DFT results

Na3Al2Sn2Bi in Cmcm; HSE06; band gap by HSE06: 0.00 eV
AgBa2O6W in I4/mmm; HSE06; band gap by HSE06: 0.66 eV
FO3V2 in Imma; HSE06; band gap by HSE06: 1.85 eV
Ba3Fe2O9Ru in R3m; HSE06; band gap by HSE06: 2.20 eV